DFT results

r²SCAN+U+rVV10 run on Rb2NaVI6 (space group #12) finished: ΔEf = -1.20 eV per atom
r2SCAN meta-GGA run on Zr4Ti3 (space group #176) finished: imaginary part of the interband dielectric function at 0.5 eV = 67, imaginary part of the interband dielectric function at 0.75 eV = 65, imaginary part of the interband dielectric function at 1 eV = 51, imaginary part of the interband dielectric function at 1.25 eV = 40, imaginary part of the interband dielectric function at 1.5 eV = 34, imaginary part of the interband dielectric function at 2 eV = 30
r2SCAN meta-GGA run on MgAu4Zn3 (space group P4/mmm) finished: magnesium electric field gradient (Vzz) = -0.13 ×10²¹ V/m², Mg quadrupolar asymmetry parameter ηQ = 0.00, Mg NQCC (absolute value) = 0.627 MHz, highest ν_NQR(Mg) = 0.188 MHz
r²SCAN+rVV10 run on Cs3Nb2S11 (space group #14) finished: electron effective mass me* at 3° from a = 3.6 m₀, me*[010] = 8.4 m₀, me* at 3° from the ab-plane normal = 15 m₀